Computed values

PBEsol predicts that a Rh atom occupying a Co lattice site (RhCo) in AlCoMn<sub>2</sub> (P4mm) (1-in-8 replacement) (remark: doubtful) has an electronic DOS in a window of about ±0.4 eV centered on the Fermi energy of 0.581 states/eV per atom, a spin polarization around the Fermi energy of 54.30 %, a total magnetic moment per cell of 16.93 Bohr magnetons and a maximum atom-resolved spin moment of 2.174 Bohr magnetons.